Simulation summary

With r2SCAN, we obtain for ZnFe4Ti3 [P4/mmm] a d ln M/d ln V of 1.75 and a bulk modulus −V(∂P/∂V) of 123 GPa.

Calculations on Ni3Pt4Si [I4/mmm] with r2SCAN yield a d ln M/d ln V of 2.40 and a bulk modulus −V(∂P/∂V) of 231 GPa.

With r2SCAN, we obtain for GaBaF6 [R-3m] a d ln M/d ln V of 0.06 and a bulk modulus −V(∂P/∂V) of 60.9 GPa.

Calculations on Zr3VSe6 [R-3] with r2SCAN yield a d ln M/d ln V of 0.76 and a bulk modulus −V(∂P/∂V) of 57.9 GPa.

With r2SCAN+rVV10, we obtain for CuLa6Sb2 [P-62m] a d ln M/d ln V of 2.30 and a bulk modulus −V(∂P/∂V) of 45.4 GPa.

Calculations on CoNiSe2 [P-4m2] with r2SCAN+rVV10 yield a d ln M/d ln V of 0.71 and a bulk modulus −V(∂P/∂V) of 34.2 GPa.

With r2SCAN+U, we obtain for Mg4Mo3O12 [Pnma] a d ln M/d ln V of 0.11 and a bulk modulus −V(∂P/∂V) of 98.1 GPa.

With r2SCAN, we obtain for V4FeRu5 [P4/mmm] a d ln M/d ln V of 2.46 and a bulk modulus −V(∂P/∂V) of 246 GPa.

Calculations on Rh3FeHf4 [P4/mmm] with r2SCAN yield a d ln M/d ln V of 2.39 and a bulk modulus −V(∂P/∂V) of 172 GPa.

Calculations on Cu2Pd2Ni [C2/m] with r2SCAN yield a d ln M/d ln V of 1.18 and a bulk modulus −V(∂P/∂V) of 174 GPa.

With r2SCAN+rVV10, we obtain for MoVTa3Se10 [R3m] a d ln M/d ln V of 1.18 and a bulk modulus −V(∂P/∂V) of 35.8 GPa.

Calculations on FeNiLaCaO6 [Pc] with r2SCAN+U yield a d ln M/d ln V of 0.40 and a bulk modulus −V(∂P/∂V) of 165 GPa.